Simulation summary

Q: What does HSE06 give for Ca₂Cu₃Ga (#166)?
A: The compression modulus is 57 GPa.

Task: estimate the PBEsol result for AlO₆SbZn₂ (#146) (using the ScZn₂SbO₆ cell parameters).
Answer: compression modulus 130 GPa

Task: estimate the PBEsol result for ordered Hg₀.₅Mg₀.₅Se₀.₅Te₀.₅ (#160).
Answer: compression modulus 43 GPa

Task: estimate the MACE-MPA-0+D3(BJ) (machine-learned potential) result for HgMg₅S₄Te₂ (#156).
Answer: compression modulus 46 GPa